Simulation summary

[rVV10+SOC] TaV₂S₆ (space group R-3): net magnetic moment = 0.25 μB per atom
[LDA] Ni3Zn (space group Pm-3m): net magnetic moment = 0.29 μB per atom
[LDA] MnScAlS₂Se₂ (space group P1): net magnetic moment = 0.71 μB per atom
[r²SCAN] CoBa₂I₆ (space group C2/m): net magnetic moment = 0.33 μB per atom
[PBEsol] GdScO2 (space group R-3m): net magnetic moment = 1.75 μB per atom
[PBEsol] CsNaMnTe2 (space group I-4m2): net magnetic moment = 1.00 μB per atom
[MS0] Re2MoS4Se2 (space group P-6m2): net magnetic moment = 0.06 μB per atom
[r²SCAN] FeCo₃Mn₄ (space group Im-3m) (remark: doubtful): net magnetic moment = 1.88 μB per atom
[SOGGA] V₂ZrS₅Te (space group P3m1): net magnetic moment = 0.17 μB per atom
[AM05] Co₈Al₃C (space group P422): net magnetic moment = 0.67 μB per atom
[LDA] KRhF6 (space group R-3), at 5 GPa: net magnetic moment = 0.25 μB per atom
[LAK] KLa2RuO6 (space group C2/m) (remark: not the ground state): net magnetic moment = 0.30 μB per atom
[PBEsol] InCrO₂ (space group R-3m), +1% biaxial strain in the (11-20) plane: net magnetic moment = 0.71 μB per atom
[LDA] Li₃CoO₄ (space group Cmmm), on the lattice of Li3IrO4: net magnetic moment = 0.25 μB per atom
[PBEsol] spinel MgV₂O₄, +3% biaxial strain in the (001) plane, other dimensions held (remark: not the ground state): net magnetic moment = 0.57 μB per atom
[MS1] NbRhCo₄ (space group F-43m): net magnetic moment = 1.07 μB per atom
[r²SCAN] MoVS₂Se₂ (space group P3m1), at 2 GPa: net magnetic moment = 0.16 μB per atom
[HSE06] NiWO4 (space group P2/c), +1.5% biaxial strain in the (010) plane, other dimensions held (remark: not the ground state): net magnetic moment = 0.33 μB per atom
[r²SCAN] EuRuIrGe2 (space group F222): net magnetic moment = 1.37 μB per atom
[OFR2] HfVO4 (space group I41md): net magnetic moment = 0.17 μB per atom
[r²SCAN+rVV10] Ni2PtPd (space group P4/mmm): net magnetic moment = 0.62 μB per atom
[v2-sregTM] B20 MnSi (space group P213), +1.5% biaxial strain in the (001) plane: net magnetic moment = 0.50 μB per atom [lab value: unstrained MnSi (P213): saturation moment per atom 0.2 μB (below Curie temperature)]
[PBEsol] Ca₂Rh₃Li (space group R-3m): net magnetic moment = 0.12 μB per atom
[LDA] CoPdNi4 (space group P3m1), +1.2% uniaxial strain along [11-20]: net magnetic moment = 0.73 μB per atom